{"compound": "MnAlB", "space_group": "C2/m", "system": "neutral H interstitial, 36-atom cell", "method": "r2SCAN+rVV10", "calculated energy gap between occupied and unoccupied states [eV]": 0.000}
{"compound": "ZrVO4", "space_group": "P2/c", "system": "neutral Zr-on-V antisite, 24-atom cell", "method": "HSE06 hybrid DFT", "calculated energy gap between occupied and unoccupied states [eV]": 2.554, "net spin magnetisation per cell [μ_B]": 3, "largest atomic spin magnetic moment [μ_B]": 0.840}
{"compound": "Cs2LaLuS4", "space_group": "P-3m1", "system": "Hf_La, 1-in-4 replacement", "method": "r2SCAN meta-GGA", "calculated energy gap between occupied and unoccupied states [eV]": 0.000}
{"compound": "TaNb2P3", "space_group": "Cm", "method": "N12", "calculated energy gap between occupied and unoccupied states [eV]": 0.000}
{"compound": "MnBi2Te4", "space_group": "P-1", "system": "V_Mn^{×} (site 2 of 2), 28-atom simulation cell", "method": "optPBE-vdW", "remark": "not the ground state", "calculated energy gap between occupied and unoccupied states [eV]": 0.000}
{"compound": "LiSc2RuO6", "space_group": "P21/c", "system": "Ca_Sc, 1-in-8 replacement", "method": "HSEsol", "remark": "not the ground state", "calculated energy gap between occupied and unoccupied states [eV]": 0.968, "net spin magnetisation per cell [μ_B]": 11, "largest atomic spin magnetic moment [μ_B]": 1.778}
{"compound": "In2NP", "space_group": "P3m1", "system": "Zr_In (site 2 of 6), 1-in-18 replacement", "method": "HSE06 hybrid DFT", "calculated energy gap between occupied and unoccupied states [eV]": 0.000}
{"compound": "Ba2In2O5", "space_group": "C2/m", "system": "Mg substituting for In, 1 in 8", "method": "r2SCAN meta-GGA", "calculated energy gap between occupied and unoccupied states [eV]": 0.467}
{"compound": "TlSe-type InGaTe2", "system": "Sn_Te, 1-in-16 replacement", "method": "DFT (PBEsol)", "calculated energy gap between occupied and unoccupied states [eV]": 0.000}
{"compound": "tavorite-type LiNiSO4F", "system": "S_Ni^{×} (site 1 of 2), 32-atom simulation cell", "method": "PBEsol+U", "calculated energy gap between occupied and unoccupied states [eV]": 1.163}
{"compound": "In7GaSb8", "space_group": "Pmm2", "method": "r2SCAN+D3(BJ)-ATM", "calculated energy gap between occupied and unoccupied states [eV]": 0.045}
{"compound": "HgCdSTe", "space_group": "R3m", "system": "neutral Cd-on-Hg antisite, 28-atom cell", "method": "AM05", "calculated energy gap between occupied and unoccupied states [eV]": 0.000}
{"compound": "phenacite-type trigermanium tetranitride", "system": "Ni_Ge, 8.33% Ni substitution", "method": "HSE06 hybrid DFT", "calculated energy gap between occupied and unoccupied states [eV]": 0.571, "net spin magnetisation per cell [μ_B]": 4, "largest atomic spin magnetic moment [μ_B]": 1.940}
{"compound": "Sn2Si5CGe6", "space_group": "P1", "method": "GFN1-xTB (tight binding)", "calculated energy gap between occupied and unoccupied states [eV]": 0.025}
{"compound": "AgIn5Te8", "space_group": "P-42m", "system": "Sb_Te (next to 1 Ag and 2 In), 1-in-16 replacement", "method": "DFT-LDA", "calculated energy gap between occupied and unoccupied states [eV]": 0.000}
{"compound": "Ga4Al2PAs5", "space_group": "P1", "system": "P_Al^{×} (site 1 of 2), 24-atom simulation cell", "method": "r2SCAN meta-GGA", "calculated energy gap between occupied and unoccupied states [eV]": 0.000}